Calculated properties

When NaLiRuNbO<sub>6</sub> [Pc] is calculated with r²SCAN, the bulk modulus is 125 GPa.
When Si<sub>2</sub>OI<sub>6</sub> [R-3] is calculated with r²SCAN, the bulk modulus is 2 GPa.
When V2MnCo3Si2 [Pn-3m] is calculated with r²SCAN, the bulk modulus is 244 GPa.
We ran r2SCAN+U on tetragonal CuFe2O4 [I41/amd] and found that its bulk modulus is 173 GPa.
When ThNi<sub>2</sub>Pt<sub>3</sub> [P6/mmm] is calculated with r²SCAN, the bulk modulus is 208 GPa.
When BaIrAl [P4/nmm] is calculated with r²SCAN, the bulk modulus is 28 GPa.
We ran r2SCAN+U+rVV10 on FeOBr [Pmmn] and found that its bulk modulus is 44 GPa.
We ran r²SCAN on Ge2ON2 [Pnma] and found that its bulk modulus is 40 GPa.
We ran r²SCAN on Ca<sub>3</sub>Co<sub>5</sub>Al<sub>2</sub>Si<sub>5</sub> [Pmm2] and found that its bulk modulus is 115 GPa.
When ThOTe [P4/nmm] is calculated with r2SCAN+rVV10, the bulk modulus is 86 GPa.
We ran r2SCAN+U on ZnFeO<sub>2</sub> [Fdd2] and found that its bulk modulus is 133 GPa.
When dolomite (CaMg(CO<sub>3</sub>)<sub>2</sub>) is calculated with r²SCAN, the bulk modulus is 99 GPa. In the lab, it shows a bulk modulus of 94.9 GPa (dolomite).
When Nb<sub>5</sub>Fe<sub>3</sub> [Cmmm] is calculated with r²SCAN, the bulk modulus is 160 GPa.
We ran r²SCAN on BaBe<sub>5</sub>P<sub>4</sub> [P-1] and found that its bulk modulus is 82 GPa.
When Fe<sub>3</sub>Bi [P6<sub>3</sub>/mmc] is calculated with r²SCAN, the bulk modulus is 87 GPa.
When LaIBr [R3m] is calculated with r2SCAN+D4, the bulk modulus is 17 GPa.
When Ni<sub>11</sub>Ir [P4/nmm] is calculated with r²SCAN, the bulk modulus is 225 GPa.
When Co<sub>2</sub>Pd [P-3m1] is calculated with r²SCAN, the bulk modulus is 205 GPa.
When Mg<sub>13</sub>Cd<sub>3</sub>Zn<sub>2</sub>Ni<sub>3</sub>O<sub>21</sub> [Cm] is calculated with r2SCAN+U, the bulk modulus is 171 GPa.
We ran GGA-PBEsol on LaTh<sub>2</sub>Mn<sub>3</sub>C<sub>6</sub> [Amm2] and found that its bulk modulus is 165 GPa.
When Mn<sub>3</sub>Te<sub>2</sub>Cl<sub>4</sub> [P2<sub>1</sub>/c] is calculated with r2SCAN+rVV10, the bulk modulus is 25 GPa.
When LiMgHfNbO<sub>6</sub> [R3] is calculated with r²SCAN, the bulk modulus is 147 GPa.
When La<sub>3</sub>Co<sub>4</sub>Ni<sub>11</sub> [Cmmm] is calculated with r²SCAN, the bulk modulus is 139 GPa.
We ran r2SCAN+U on Co<sub>3</sub>MnO<sub>4</sub> [Pmn2<sub>1</sub>] and found that its bulk modulus is 136 GPa.